DFT results

Crystal  Space group  Case  Functional  Remark  Result
1,1,2,3,4,4-hexafluorobuta-1,3-diene on clean tantalum (110)  -  coverage 0.81 per nm², reacted: split into 4 × F (on Ta) and C4F2 (on Ta), 4 C-F bonds opened  r²SCAN+rVV10  this method missed its lab check; other products may be lower  ΔE<sub>ads</sub>, reactive, from the gas phase (exothermic < 0) -15.91 eV
beta-Ga2O3  C2/m  Li on Ga's site next to N on O's site, charge +3, at a 4-fold site of Ga and a 3-fold site of O, C1 symmetry, local vibrational mode: the 3rd highest of 3  RPBE at r²SCAN's lattice  its lab check passed, but had no case like this; may lie within the host's longitudinal optical band  ν<sub>harm</sub> 801 1/cm
amorphous ZrO2  -  reaction Zr-O + HBr → Zr-Br + H-O of one molecule with one Zr-O bond, at one 2.38 Å bond picked as typical, with the attacked Zr bonded to 6 O, and the leaving O to 4 Zr at angles of 86°, 92° and 92° to the bond, before the molecule comes  r²SCAN+rVV10  a learned potential made the glass  Bader atomic charge Q of the attacked zirconium centre 2.60 e; net atomic charge of the leaving O from Bader analysis -1.36 e
anatase (TiO<sub>2</sub>)  -  vanadium substituting for Ti, charge -1, spin 1, about C2v symmetry, nucleus: O with 2 Ti at 1.88 to 1.95 Å and 1 V at 1.97 Å, 1.97 Å from the atom with the most spin, mean of 2 alike  DD-PBE0 on HSE06 geometries  the sign means little, as η is near 1  eQV_zz/h at the ¹⁷O nucleus -1.26 MHz